GGA-PBEsol run on ordered In0.5Ga0.5P (#31), (100) surface, film 10.0 angstroms in thickness finished: mean distance to the nearest neighbour = 2.387 Å, distance between the film's outermost nuclei = 8.613 Å, shortest distance between two atoms = 2.313 Å
GGA-PBE run on CrB-type niobium monoboride, (001) surface, film 6.3 angstroms in thickness finished: mean distance to the nearest neighbour = 2.050 Å, distance between the film's outermost nuclei = 4.632 Å, shortest distance between two atoms = 1.776 Å
GGA-PBE run on monoclinic aluminum niobate, (100) surface, film 5.8 angstroms in thickness finished: mean distance to the nearest neighbour = 1.853 Å, distance between the film's outermost nuclei = 4.081 Å, shortest distance between two atoms = 1.816 Å
GGA-PBE run on double perovskite Sr2CoReO6, (100) surface, film 11.2 angstroms in thickness (remark: not the ground state) finished: mean distance to the nearest neighbour = 2.001 Å, distance between the film's outermost nuclei = 11.21 Å, shortest distance between two atoms = 1.763 Å
GGA-PBE run on Ba2ZnMoO6 (Fm-3m), (110) surface, 8.7 Å film finished: mean distance to the nearest neighbour = 2.111 Å, distance between the film's outermost nuclei = 8.404 Å, shortest distance between two atoms = 1.778 Å
PBE+D3(BJ) run on WSeTe (#160), nanosheet, layer count 1 finished: mean distance to the nearest neighbour = 2.606 Å, height between the outermost atoms = 3.513 Å, lattice constant a = 3.396 Å
PBE+D3(BJ) run on ordered MoS1.5Se0.5 (#12), nanosheet, 2L finished: mean distance to the nearest neighbour = 2.421 Å, height between the outermost atoms = 9.453 Å, mean spacing of the layers = 6.260 Å
GGA-PBE run on ordered HgSe0.4Te0.6 (#44), (100) surface, film 9.2 angstroms in thickness finished: mean distance to the nearest neighbour = 2.702 Å, distance between the film's outermost nuclei = 7.709 Å, shortest distance between two atoms = 2.639 Å